First-principles data

Ge-Ge bond scission of the Ge model cluster Ge(GeH3)2(OH)-GeH3 by HF in the presence of H3O⁺ in water, associative reaction path, 1 M etchant as a preformed complex, 3 added explicit waters | PBE0-D3(BJ)/SMD//B3LYP-D4 (remark: this method missed its lab check; a structure keeps a stray imaginary mode) | activation free energy ΔG‡ from the isolated reactants to TS1 at 25 °C (H transfer with formation of the Ge-F bond): 23.9 kJ mol⁻¹
bare Al(111), ordered monolayer of the thiol C10H5F17S (R-SH → RS* + ½ H2, R = 1H,1H,2H,2H-perfluorodecyl), 3.63 molecules per nm², 1 per cell | r2SCAN+rVV10 on rev-vdW-DF2 geometries (remark: this kind of calculation missed its lab check; such changes were mostly too negative; a thicker slab binds a little more weakly) | work function change upon coating: 0.42 eV
non-crystalline In–Ga–Zn oxide with [In]:[Ga]:[Zn] = 3:2:1, nearest metal to an H on metal at an O vacancy holding one H (charge -1; with two electrons trapped on metals) | LAK on r2SCAN geometries (remark: such values missed their lab check; a learned potential made the glass; most sites may ionize in a larger cell; some sites include a lasting rearrangement of the glass; most sites are probably less stable than at charge +1) | arithmetic mean of the unsigned ⁶⁷Zn quadrupole couplings C_Q (eQV_zz/h) at 4 such zinc sites: 17.3 MHz | ⁶⁷Zn C_Q magnitude (min of 4 Zn sites): 7.8 MHz | ⁶⁷Zn C_Q magnitude (max of 4 Zn sites): 30.1 MHz | spread (1 s.d.) in the absolute value of the nuclear quadrupole coupling constant C_Q of ⁶⁷Zn among 4 sites where the atom is zinc: 9.5 MHz | ⁷¹Ga QCC magnitude (C_Q), avg. of 15 sites where the metal is Ga: 21.7 MHz | smallest magnitude of the ⁷¹Ga quadrupole coupling constant C_Q over 15 sites where the metal is Ga: 10.1 MHz
Ru(0001) surface step CH3CH(CH3)OH(a) → CH3C(CH3)OH(a) + H(a) (1.9 MeCp/nm² preadsorbed), A = 1.59 nm² | r2SCAN+rVV10//rev-vdW-DF2 (remark: the same calculation in rev-vdW-DF2 missed its lab check on clean surfaces' barriers; any barrier to entering the layer is left out) | transition-state energy referenced to the vapor-phase reactant: -0.03 eV
N on O's site with added H near the interface of amorphous SiO2 on amorphous InGaZnO4, 1.1 Å into the amorphous InGaZnO4 from interface 2 | HSE06 (remark: one site in one model; a metastable level; the glass itself may hold the carrier; the passivant doesn't stay bonded at the defect; includes a wider rearrangement of the stack; an unsure charge correction; this method missed its lab check) | defect level (+2/+1) above E_V of a-InGaZnO4: 0.90 eV
phosphosilicate glass (PSG) with P:Si = 1:8 (Si32P4O74 model), reaction Si-O + H2S → Si-SH + H-O of one molecule with one Si-O bond, one representative site, d(Si–O) = 1.62 Å, ∠Si–O–Si = 141°, attacked Si bound to 4 O, leaving O to 2 Si | r2SCAN+rVV10 (remark: barely checked against measurements; the glass is a bond-switching model; other bonds change too; probably about 0.2 eV too low, to judge by coupled cluster on molecules) | TS energy (relative to the isolated molecule and bare glass): 2.36 eV | reaction barrier measured from the molecule's most stable state beside the bond: 1.94 eV
4H-silicon carbide (P6_3mc, no. 186), magnesium substitutional on silicon next to a phosphorus substitutional on silicon (MgSi–PSi), 4H polytype, charge +1, spin 1, on the quasi-cubic site of Si and the quasi-cubic site of Si, about C1 symmetry, nucleus: C with 3 Si at 1.83 to 1.84 Å and 1 Mg at 2.10 Å, 3.42 Å from the atom with the most spin | r2SCAN on HSE06 geometries (remark: in a test radical the isotropic part was over 25% off the all-electron value) | isotropic HFCC for ¹³C: 16.0 MHz | dipolar part of the ¹³C hyperfine interaction, (A∥ − A_iso)/2: 9.19 MHz
non-crystalline In–Ga–Zn oxide with [In]:[Ga]:[Zn] = 1:1:2, O atom (neighbours Ga at 1.83 Å (which has 4 O), Zn at 1.92 Å (4 O), Zn at 1.92 Å (4 O); 3.45 Å from the defect) at an O vacancy (charge +2; the missing O was bonded to 4 Zn; nearest metals Zn at 2.2 Å, Zn at 2.5 Å, Zn at 2.6 Å, Ga at 3.3 Å and Ga at 3.6 Å) | HSE06 ΔSCF on r2SCAN geometries (remark: not checked against measurements; a learned potential made the glass; without the cell's charged background, about 0.2 eV higher per unit of positive charge) | oxygen 1s core-level binding energy minus its mean value in the film without defects: 0.03 eV
amorphous In-Ga oxide (In:Ga = 1:1), Ga atom (bonded to 4 O at 1.82 to 1.90 Å), defect-free, quenched sample 7 | LAK on r2SCAN geometries (remark: such values missed their lab check; a learned potential made the glass) | ⁷¹Ga quadrupole coupling constant (C_Q): -14.4 MHz
GaP (gallium phosphide), silicon substitutional on gallium next to an interstitial hydrogen atom (Si_Ga–H_i), charge +1, spin 1/2, about C3v symmetry, nucleus: Ga with 4 P at 2.34 to 2.37 Å, 6.49 Å from the atom with the most spin, mean of 3 alike | PBEsol on HSE06 geometries (remark: this charge is never the stable one; the isotropic part lacks core polarization) | ⁶⁹Ga isotropic hyperfine coupling: 51.8 MHz | anisotropic part (A∥ − a_iso)/2 of the ⁶⁹Ga hyperfine interaction: 2.95 MHz
PtSSe on PtS2 with the S plane at the interface (S-Pt-Se upward), sliding from AbC AcB to AbC BaC stacking, stacking listed bottom to top, anions in uppercase, layers strained to a common in-plane lattice constant | optB86b-vdW (remark: not checked against measurements; sensitive to the choice of valence shells) | interlayer binding energy per unit area for the AbC AcB stacking: 24.24 meV/Å² | sliding energy barrier from AbC AcB stacking: 27.85 meV per unit cell | interlayer sliding barrier per area (AbC AcB start): 2.506 meV/Å² | sliding energy barrier from AbC BaC stacking: 25.56 meV per unit cell | maximum restoring shear stress for interlayer sliding away from AbC AcB stacking: 609 MPa
SiCl3OC(CH3)(CHC(CH3)(O))* → acac* + SiCl3* over NiSi(010), Ni/Si termination, axes b < a < c, acac: acetylacetonate | r2SCAN+rVV10//rev-vdW-DF2 (remark: the same calculation in rev-vdW-DF2 missed its lab check; the path may rise further; only an estimate, as no saddle converged) | transition-state energy referenced to the vapor-phase reactant: -2.38 eV
near-interfacial Cl_i defect in an a-Al2O3/a-InGaZnO4 stack, in amorphous InGaZnO4, 0.9 Å from interface 1, coordinated by 1 Ga and 1 Zn in charge state +1 and by 1 Ga and 1 Zn in charge state -1 | HSE06 (remark: one site in one model; shallow levels aren't counted; includes a wider rearrangement of the stack; the defect moves or rebonds away from this site) | energetically favored charge state with the Fermi level at the top of the valence band of amorphous InGaZnO4: 1 e | stable charge state with the Fermi level at the conduction band minimum of a-InGaZnO4: -1 e
GaAs (gallium arsenide), antisite gallium on the arsenic sublattice next to an interstitial lithium atom (Ga_As–Li_i), defect charge 0, Cs symmetry, near-C3v geometry | PBEsol at r2SCAN's lattice | shortest Li–Ga bond length at the defect (64-site supercell, single k-point): 2.479 Å
amorphous Ga-Zn oxide (Ga:Zn = 5:1), O atom (bonded to 3 Ga; 3.16 Å from the defect) at an O vacancy holding one H (charge -1; as H on metal; the missing O was bonded to 2 Ga and 2 Zn; nearest metals Zn at 1.6 Å, Ga at 1.8 Å, Ga at 2.1 Å, Zn at 2.2 Å and Ga at 3.2 Å) | LAK on r2SCAN geometries (remark: such values missed their lab check; a learned potential made the glass; metals trap two of the electrons) | nuclear quadrupole coupling constant C_Q of ¹⁷O: 4.68 MHz
indium gallium oxide (amorphous, 2 In per 1 Ga), O atom (bonded to 3 In and 1 Ga; 3.27 Å from the defect) at an O vacancy (charge 0; the missing O was bonded to 4 In; nearest metals In at 1.6 Å, In at 2.2 Å, In at 2.2 Å, In at 2.6 Å and In at 3.6 Å) | HSE06 on r2SCAN geometries (remark: such values missed their lab check; a learned potential made the glass; the sign means little, as η is near 1) | nuclear quadrupole coupling constant C_Q of ¹⁷O: -0.85 MHz
baddeleyite-type hafnium oxide, yttrium substitutional on hafnium next to a zirconium substitutional on hafnium (YHf–ZrHf), charge +1, spin 1, about C1 symmetry, nucleus: O with 3 Hf at 2.06 to 2.16 Å, 2.6 Å from the atom with the most spin | DD-PBE0 on HSE06 geometries | ¹⁷O A_iso: -7.91 MHz | axial component of the ¹⁷O hyperfine tensor, (A∥ − A_iso)/2: -8.31 MHz | ¹⁷O quadrupole coupling constant: -1.45 MHz | spin density integrated over the atom's Voronoi cell: 0.098 electrons
bare SnO2(110) in the rutile structure, ordered monolayer of the thiol C6H5F9S (R-SH → RS* + H*, R = 1H,1H,2H,2H-perfluorohexyl, H* on a surface anion), molecules packed at 2.33 per nm², 1 to a cell | rev-vdW-DF2 (remark: sensitive to the slab's thickness) | number of gauche defects in the chains: 0 per cell | average number of bonds anchoring the adsorbate to the surface: 1 per molecule | d(S_mol–Sn_surf): 2.49 Å
AbA CaC AbA BcB CaC AbA-stacked 6-layer WSe2, stacking listed bottom to top, anions in uppercase | rev-vdW-DF2 with spin-orbit coupling (remark: not checked against measurements) | VBM energy at K with the top-side vacuum level set to zero: -5.085 eV | layer 1 character of the valence-band maximum (bottom layer = 1): 0.00 % | layer 2 character of the valence-band maximum (bottom layer = 1): 0.00 % | layer 3 character of the valence-band maximum (bottom layer = 1): 0.00 % | layer 4 character of the valence-band maximum (bottom layer = 1): 0.00 % | layer 5 character of the valence-band maximum (bottom layer = 1): 1 %
outward migration of silicon at Nb(110), 1.6 Si atoms/nm², from the most stable site 2.15–4.3 Å below the surface to the most stable surface site | BEEF-vdW on rescaled rev-vdW-DF2 geometries (remark: not checked against measurements; metastable, as a structure with a displaced host atom lies lower; a lower route may have been missed; the saddle leads to a state with a displaced host atom; not the effective barrier, as the route passes a lower minimum that would trap the atom) | transition-state energy relative to the initial state, excluding zero-point energy: 1.19 eV
ZnSe (F-43m) with Li on 1.56% of the Zn sites (3.4×10²⁰ cm⁻³), periodic array of neutral dopants, at the undoped r2SCAN lattice, no spin-orbit coupling | TASK on r2SCAN geometries (remark: not checked against measurements) | dopant scattering strength for holes 0.13 eV from the band edge at scattering vector 0.48 Å⁻¹, as rms matrix element times cell volume: 25 eV Å³
Au (gold) (Fm-3m, no. 225), dissolved Ir | r2SCAN (remark: this method missed its lab check on differences between solutes) | Q_vac (equilibrium, from the most stable site): 1.91 eV
H2O* decomposition to OH* + H* over Ir(111) in the presence of coadsorbed ethylcyclopentadienyl (EtCp) at 1.9 nm⁻², A = 1.61 nm² | optB88-vdW//rev-vdW-DF2 (remark: the same calculation in rev-vdW-DF2 missed its lab check on clean surfaces' barriers) | activation energy (E_a) relative to the adsorbed reactant state: 0.76 eV | activation energy of the reverse reaction from the separately adsorbed products: 0.48 eV | transition-state energy referenced to the vapor-phase reactant: 0.22 eV
OH-terminated amorphous Ta2O5 (4.7 OH nm⁻²), surface O atom (bonded to H and Ta, and to Ta of the adsorbate; level with the adsorbate-free surface's top heavy atom) beside the adsorbed product of the step O-H* + Ta(NMe2)5 → O-Ta(NMe2)4* + HNMe2, surface coverage 0.79 nm⁻² | r2SCAN ΔSCF on r2SCAN+rVV10 geometries (remark: its lab check passed, but had no case like this; one small patch, and a learned potential made the glass; the surface is metastable, as it has a lower form; the product may have lower forms) | O 1s BE (vs. E_vac of the adsorbate-free surface, one-point calibration to experiment): 536.64 eV | ΔBE(O 1s) vs. the substrate peak: 1.40 eV | ΔBE_initial(O 1s) vs. substrate peak: 0.37 eV | final-state (screening) contribution to the O 1s binding energy shift from the substrate line: 1.03 eV